Dissolved In in RuSi (Pm-3m) (rich limits set by the pure elements or spontaneous vacancies, ignoring other compounds) was studied in PBEsol on r2SCAN geometries (remark: not checked against measurements), where its activation energy for interstitial diffusion at equilibrium under Ru-rich conditions, referenced to the most stable site equals 9.97 eV and its activation energy for interstitial diffusion at equilibrium under Si-rich conditions, referenced to the most stable site equals 9.05 eV. Iron impurity atoms dissolved in MoP (No. 187) (chemical-potential range limited by precipitation of the pure elements or by vacancies forming spontaneously, without other compounds as competing phases) was studied in RPBE on r2SCAN geometries (remark: not checked against measurements), where its activation energy for interstitial diffusion at equilibrium under Mo-rich conditions, referenced to the most stable site equals 3.51 eV and its activation energy for interstitial diffusion at equilibrium under P-rich conditions, referenced to the most stable site equals 4.76 eV. Within PBEsol on r2SCAN geometries, titanium impurity atoms dissolved in IrSi (No. 62) (chemical-potential range limited by precipitation of the pure elements or by vacancies forming spontaneously, without other compounds as competing phases) (remark: not checked against measurements) is found to have an activation energy for interstitial diffusion at equilibrium under Ir-rich conditions, referenced to the most stable site of 3.27 eV and an activation energy for interstitial diffusion at equilibrium under Si-rich conditions, referenced to the most stable site of 3.99 eV. Osmium impurity atoms dissolved in Ti5Si3 (No. 193) (chemical-potential range limited by precipitation of the pure elements or by vacancies forming spontaneously, without other compounds as competing phases) was studied in RPBE on r2SCAN geometries (remark: not checked against measurements; a lower, disordered structure isn't counted; this route is in doubt), where its activation energy for interstitial diffusion at equilibrium under Ti-rich conditions, referenced to the most stable site equals 2.15 eV and its activation energy for interstitial diffusion at equilibrium under Si-rich conditions, referenced to the most stable site equals 2.82 eV.